First-principles data

- ZnAl$_2$S$_4$ (P$\bar{4}$2m): r2SCAN shifted to the HSE06 gap direct absorption onset at α = 1 μm⁻¹ 4.22 eV, calculated absorption threshold measured from the band-gap energy 0.15 eV, direct absorption onset at α = 10 μm⁻¹ 5.05 eV, direct optical absorption coefficient α at λ = 589 nm 0.00 per μm, ideal solar cell efficiency for a 0.5 μm thick absorber with direct absorption only 0.0 %
- MnB$_2$S$_4$O$_{16}$ (P2$_1$/c): r2SCAN+U shifted to the HSE06 gap direct absorption onset at α = 1 μm⁻¹ 6.82 eV, calculated absorption threshold measured from the band-gap energy 0.01 eV, direct absorption onset at α = 10 μm⁻¹ 8.64 eV, direct optical absorption coefficient α at λ = 589 nm 0.00 per μm, ideal solar cell efficiency for a 0.5 μm thick absorber with direct absorption only 0.0 %
- CsNaTcBr$_6$ (P$\bar{3}$1c): r2SCAN+rVV10 shifted to the HSE06 gap direct absorption onset at α = 1 μm⁻¹ 3.07 eV, calculated absorption threshold measured from the band-gap energy 0.07 eV, direct absorption onset at α = 10 μm⁻¹ 3.18 eV, direct optical absorption coefficient α at λ = 589 nm 0.00 per μm, ideal solar cell efficiency for a 0.5 μm thick absorber with direct absorption only 3.9 %
- Rb$_2$NaAuF$_6$ (I4/m): r2SCAN shifted to the HSE06 gap direct absorption onset at α = 1 μm⁻¹ 3.47 eV, calculated absorption threshold measured from the band-gap energy 0.03 eV, direct absorption onset at α = 10 μm⁻¹ 6.69 eV, direct optical absorption coefficient α at λ = 589 nm 0.00 per μm, ideal solar cell efficiency for a 0.5 μm thick absorber with direct absorption only 1.1 %